DFT results

Calculations on CsCl-type cobalt monosilicide (ε_biax = -4.5% in the (001) plane, all other strains zero) with PBEsol+DMFT yield a largest paramagnetic-state d-shell local moment at long times of 0.215 μ_B, a maximum short-time (τ = 0) d-shell moment of 1.280 μ_B and a quasiparticle mass enhancement 1/Z of 1.397.